First-principles data

Calculations on a complex of substitutional Ge and substitutional Zn (Ge_Si–Zn_Si) in c-Si (charge 0, spin 1, about Cs symmetry, nucleus: Si with 3 Si at 2.33 to 2.35 Å and 1 Zn at 2.44 Å, 3.92 Å from the atom with the most spin, mean of 2 alike) with PBEsol on HSE06 geometries (remark: the ground state is unsure; the isotropic part lacks core polarization) yield an isotropic hyperfine constant a(²⁹Si) of -27.0 MHz and an anisotropic ²⁹Si hyperfine constant b (A∥ = a + 2b) of -9.48 MHz.